Calculated properties

DFT-LDA gives MnGa2O4 (I-4) a Voigt–Reuss–Hill shear modulus of 25.96 GPa, an aggregate Young's modulus Y (VRH) of 71.23 GPa, an elastic constant C11 of 109.7 GPa, an elastic constant C12 of 89.28 GPa, an elastic constant C13 of 82.06 GPa and an elastic constant C33 of 107.9 GPa.